Calculated properties

Pb$_{\mathrm{Ga}}$ in IGZO (R3m) (ordered model, q = +1, n$_{def}$ = 1×10²⁰ cm⁻³, without phonon-carrier scattering) was studied in r²SCAN + T-matrix and Boltzmann transport (remark: this method missed its lab check on dopants that give free carriers; the defect's scattering is probably a little low; the real, disordered material conducts heat much less well), where its mean phonon-defect scattering rate (0.5 THz) equals 0.033 ns⁻¹, its mean phonon-defect scattering rate (1 THz) equals 0.71 ns⁻¹, its mean phonon-defect scattering rate (1.5 THz) equals 6.9 ns⁻¹, its mean phonon-defect scattering rate (2 THz) equals 47 ns⁻¹, its mean phonon-defect scattering rate (3 THz) equals 59 ns⁻¹ and its mean phonon-defect scattering rate (4 THz) equals 37 ns⁻¹.